DFT results

Task: estimate the DFT-HSE06 result for O vacancy near the amorphous La<sub>2</sub>O<sub>3</sub>/amorphous HfO<sub>2</sub> interface (z = 3.2 Å into a-HfO<sub>2</sub> (z = 0 at interface 2), bonding neighbors: 3 Hf) (remark: one site in one model; the glass itself may hold the carrier; this method missed its lab check; includes rebonding).
Answer: vertical transition level relative to the a-La<sub>2</sub>O<sub>3</sub> valence band maximum, q = 0 → -1 4.86 eV, relaxation energy after the vertical transition from charge 0 to -1 0.82 eV, vertical transition level relative to the a-La<sub>2</sub>O<sub>3</sub> valence band maximum, q = -1 → 0 3.25 eV, relaxation energy after the vertical transition from charge -1 to 0 0.79 eV and ΔQ (0/-1) 11.9 amu^½ Å